Calculated properties

Mo substituting for Co at the coincidence interface of Si-terminated CoSi2(111) with Ru(0001), one solute atom per 0.86 nm², matched at 7:13 surface cells, rotated by 5.2°, Ru strained by 2% and 2%
functional: DFT (PBEsol)
remark: not checked against measurements; an idealized interface, with no sites tried inside the Ru
segregation energy from its most stable form, off the lattice sites beside an empty Co site, in bulk CoSi2 (negative if bound) (most stable site): -1.61 eV